First-principles data

Q: What does optB88-vdW//r2SCAN+rVV10 give for the reaction Hf(NMe2)4 → Hf(NMe2)3* + NMe2* (Hf(NMe2)4 = tetrakis(dimethylamido)hafnium) at a full inhibitor layer of bis(dimethylamino)dimethylsilane (bound by SiMe2(NMe2)2 → SiC6H17N2* + ½ H2; 0.7 per nm²) on bare Co(0001) surface (1.47 nm² cell) (remark: not checked against measurements; the inhibitors move aside, over an unknown barrier)?
A: The reaction energy with the products still adsorbed, referenced to the separated reactants is -2.20 eV.

Task: estimate the r2SCAN+rVV10 result for a Pca2_1 ZrO<sub>2</sub> (101) slab in vacuum (8 cation layers) (polar axis c, with 3 × (O replaced by 2 F) on each face per 37 Å² cell) (remark: not checked against measurements; it may have no barrier to the lower form; only metastable).
Answer: average M–O_3c bond length on the positive polar face 2.07 Å and average net atomic charge (Bader) of oxygen with 3 cation neighbors at the polarization's positive face -1.27 e

Q: What does a collision-limit estimate on r2SCAN-D4//PBE0-D3(BJ) with Lindemann falloff give for the gas-phase reaction MoO2I → MoOI + O (remark: not checked against measurements)?
A: The log10 of an upper bound on the rate constant in s⁻¹ at 300 °C, in 100 Pa of N<sub>2</sub> is -43.0.

Q: What does r2SCAN+rVV10//rev-vdW-DF2 give for the reaction MoNI2* → MoI2* + N* on Mo/N-terminated β-Mo2N(001) (remark: the same calculation in rev-vdW-DF2 missed its lab check; only an estimate, as no saddle converged)?
A: The energy barrier for the surface reaction from the adsorbed initial state is 1.19 eV.

Q: What does harmonic transition-state theory on RPBE//rev-vdW-DF2 give for I abstraction from CuI* by Al(N(CH<sub>3</sub>)<sub>2</sub>)2* to produce Cu* and Al(N(CH<sub>3</sub>)<sub>2</sub>)2I* on the Al-terminated θ-CuAl<sub>2</sub>(001) slab?
A: The base-10 logarithm of the per-site forward rate constant in s⁻¹ at 200 °C and unit coverages is 4.6, the base-10 logarithm of the per-site forward rate constant in s⁻¹ at 300 °C and unit coverages is 5.8 and the base-10 logarithm of the per-site forward rate constant in s⁻¹ at 400 °C and unit coverages is 6.7.

Task: estimate the transition-state theory on optB88-vdW//r2SCAN+rVV10 result for the reaction Ru(cymene)(chd) → C16H21Ru* + H* (by C-H scission; Ru(cymene)(chd) = (1,3-cyclohexadiene)(p-cymene)ruthenium) on W native oxide, modeled as a-WO<sub>3</sub> with 4.1 OH/nm² (1.46 nm² cell, gas at 10 Pa) (remark: r2SCAN+rVV10 missed its lab check on sticking probabilities; a lower path may exist; an electron probably moves on adsorption; one patch of a glass that a learned potential made; the adsorbed molecule is an ion; with estimated vibrations).
Answer: log10 of the forward rate constant from the adsorbed state (s⁻¹) at 250 °C -0.8

Q: What does HISS give for interstitial Co in alpha-Al<sub>2</sub>O<sub>3</sub> [R-3c] (net spin 0 μB at charge +3 and 1 μB at charge +2, in a metastable form at charge +2) (remark: such values missed their lab check)?
A: The vertical emission energy for radiative electron capture at charge state +3 is 5.16 eV, the vertical optical ionization energy, electron to the conduction band, initial charge state +2 is 8.48 eV, the photon energy of vertical emission on hole capture at charge +2, if radiative is 0.96 eV and the vertical excitation energy from the VBM to the defect level, initial charge state +3 is 4.29 eV.

Task: estimate the B2GP-PLYP-D3(BJ)//ωB97X-D3(BJ) result for gas-phase dissociative attachment (e + Ge(OAc)<sub>2</sub> → OAc⁻ + Ge(OAc)) (remark: not checked against measurements).
Answer: thermochemical threshold at 0 K 1.00 eV

Task: estimate the RPBE//rev-vdW-DF2 result for the reaction Al(C2H5)3* → Al(C2H5)2* + C2H5* on Al/Ni-terminated NiAl(110) precovered with 3.0 (Cp) per nm² (1.64 nm² cell) (remark: the reactant is unbound in this method, so this means little).
Answer: energy barrier for the surface reaction from the adsorbed initial state 2.21 eV

Q: What does optB88-vdW//r2SCAN+rVV10 give for the reaction WF6 → WF5* + F* at a full inhibitor layer of acetic acid (bound by AcOH + NH2* → C2H3O2* + NH3; 4.3 per nm²), less one molecule per cell, on amorphous Si3N4 with 4.3 NH2 and 4.3 NH per nm² (1.16 nm² cell) (remark: not checked against measurements; its edge-sharing tetrahedra may be unusually reactive; one patch of a glass that a learned potential made; the slab has a lower form)?
A: The E<sub>TS</sub> relative to the separated reactants is -0.09 eV, the surface reaction barrier starting from the adsorbed state is 0.64 eV, the shift of the transition-state energy by the inhibitor, inhibited less uninhibited surface, each at its best site is 0.38 eV and the reaction energy with the products still adsorbed, referenced to the separated reactants is -1.08 eV.

Q: What does ωB97M-V//r2SCAN+rVV10 give for the reaction O-H* + Hf(MeCp)2Me(OMe) → O-Hf(MeCp)2Me* + MeOH (Hf(MeCp)2Me(OMe) = methoxo(methyl)bis(methylcyclopentadienyl)hafnium) at a full inhibitor layer of butanethiol (bound by BuSH + OH* → C4H9S* + H2O; 3.3 per nm²) on a-HfO<sub>2</sub> with a surface OH coverage of 6.7 per nm² (1.19 nm² cell) (remark: not checked against measurements; a surface atom is drawn up, over an unknown barrier; one patch of a glass that a learned potential made; other bonds change too; the separated products may be too high)?
A: The reaction energy to the fully separated products, referenced to the separated reactants is 0.36 eV.

Task: estimate the ωB97M-V//ωB97X-D3(BJ) result for the gas-phase dissociative ionization e⁻ + pyrazine → C4H3N2 (SMILES [c]1cnccn1) + H⁺ + 2 e⁻.
Answer: thermochemical threshold at 0 K 18.07 eV

Q: What does RPBE on rescaled r2SCAN geometries give for an isolated 1.09 nm thick (110) slab of cubic Ir [Fm-3m] (8 atomic layers, with 9.5 F atoms/nm² adsorbed in an ordered layer on the top face) (remark: functionals differ widely on its moments)?
A: The largest atomic moment, m<sub>max</sub> is 0.00 μ_B.

Q: What does HSE06 on r2SCAN geometries give for an In atom (bonded to 4 O; to 5 O without the defect; 2.72 Å from the defect) at an O vacancy holding two H (charge +2; as one H on metal and a hydroxyl; the missing O was bonded to 2 In and 2 Zn; nearest metals Zn at 1.9 Å, Zn at 2.0 Å, In at 2.3 Å, In at 2.7 Å and Ga at 3.5 Å) in amorphous InGaZnO<sub>4</sub> with a low mass density of 5.24 g cm⁻³ (remark: such values missed their lab check, which had only other elements; a learned potential made the glass)?
A: The ¹¹⁵In NMR quadrupolar coupling parameter C_Q is -115 MHz.

Task: estimate the scalar-relativistic PBE0 result for an isolated pair of neutral Ge and Ta atoms (lowest electronic state found, relative to the separate atoms) (remark: not checked against measurements).
Answer: interaction energy at a separation of 0.35 Å 8107.3 eV, interaction energy at a separation of 0.4 Å 5480.9 eV, interaction energy at a separation of 0.45 Å 3841.9 eV, interaction energy at a separation of 0.5 Å 2761.9 eV, interaction energy at a separation of 0.6 Å 1466.7 eV and interaction energy at a separation of 0.7 Å 802.0 eV

Q: What does r²SCAN give for a substitutional Zn impurity in Si (charge -2) (remark: such values missed their lab check; one k-point can split like atoms by about 0.3 eV; the frozen core may make Si's shifts 10 to 20% too large)?
A: The Si 2p binding-energy shift from the defect-free crystal in the initial-state approximation (average of 4 atoms 2.3 Å from the defect center) is -1.26 eV and the Si 2p binding-energy shift from the defect-free crystal in the initial-state approximation (average of 11 atoms 3.8 Å from the defect center) is -0.65 eV.

Task: estimate the HSE06-D3(BJ)//r2SCAN+rVV10 result for the reaction MoO2Br2 → MoO2Br2* (in which the surface's N-H bond parts) on AlN(0001) with a mixed 3:1 NH<sub>2</sub>:NH<sub>3</sub> termination, one group on every top Al atom (1.00 nm² cell) (remark: r2SCAN+rVV10 missed its lab check on barriers; includes a surface proton's move; the polar slab has an unscreened field).
Answer: surface reaction barrier starting from the adsorbed state 0.97 eV

Task: estimate the ωB97M-V//ωB97X-D3(BJ) result for the gas-phase dissociative electron attachment e⁻ + SnPhCl3 → SnCl3 + Ph⁻ (remark: not checked against measurements).
Answer: thermochemical threshold at 0 K 2.17 eV

Q: What does DD-r2SCAN give for the C self-interstitial in 4H-SiC [P6<sub>3</sub>mc] (net spin 2 μB at charge 0 and 1 μB at charge -1, in a metastable form at charge -1) (remark: the spin is unsure; such values missed their lab check)?
A: The Franck–Condon energy E<sub>FC</sub> in final charge state 0, from the ground-state geometry of initial charge state -1 is 0.36 eV, the Huang–Rhys factor on the q = 0 potential energy surface, starting from the q = -1 structure is 4.3, the ħΩ (charge 0, 0/-1 configuration coordinate) is 77 meV, the Franck–Condon energy E<sub>FC</sub> in final charge state -1, from the ground-state geometry of initial charge state 0 is 0.34 eV, the Huang–Rhys factor on the q = -1 potential energy surface, starting from the q = 0 structure is 4.0 and the ħΩ (charge -1, 0/-1 configuration coordinate) is 76 meV.

Task: estimate the HSE result for H_i near the a-Al<sub>2</sub>O<sub>3</sub>/a-InGaZn<sub>4</sub>O<sub>7</sub> interface (6.9 Å into the amorphous InGaZn4O7 from interface 2, bonded to 1 O at charge +1, bonded to 1 In + 1 Zn at charge -1) (remark: one site in one model).
Answer: total spin magnetisation in charge state -1 0.00 μ_B, nearest-neighbour distance of the H atom (H–Zn), q = -1 1.803 Å and atomic charge of H in the intrinsic atomic orbital basis, charge state -1 -0.36 e

Q: What does PBEsol on HSE06 geometries give for a substitutional F impurity in diamond (C) (charge 0, spin 3/2, about C3v symmetry, nucleus: C with 4 C at 1.48 to 1.56 Å, 1.48 Å from the atom with the most spin, mean of 6 alike) (remark: a state with opposed spins is lower; not HSE06's ground state)?
A: The isotropic ¹³C hyperfine coupling constant is -7.15 MHz, the b(¹³C) (where A∥ = a + 2b) is 0.58 MHz and the net unpaired spin inside the atomic Voronoi polyhedron is 0.003 electrons.

Task: estimate the optB88-vdW on rev-vdW-DF2 geometries result for an ordered monolayer of the silanetriol C11H24O3Si (O-H* + R-Si(OH)3 → O-Si(OH)2R* + H2O, R = undec-10-enyl) on OH-terminated α-cristobalite SiO<sub>2</sub>(101) (single silanols, 4.9 nm⁻²) (2.45 molecules per nm², 1 per cell) (remark: not checked against measurements; the silanes aren't cross-linked).
Answer: reaction energy per molecule relative to the uncoated surface and gas-phase molecules (negative = favorable) -1.98 eV

Task: estimate the PBE0-D3(BJ)//ωB97X-D3(BJ) result for gaseous La(NH2) (name: amidolanthanum).
Answer: E<sub>el</sub>(S = 1) − E<sub>el</sub>(S = 0) 0.12 eV

Task: estimate the RPBE//rev-vdW-DF2 result for splitting of chemisorbed SiHI into adsorbed SiH and an iodine adatom on Si-terminated C54-type TiSi<sub>2</sub>(111) (remark: not checked against measurements).
Answer: Δ<sub>r</sub>E for separately adsorbed species 0.08 eV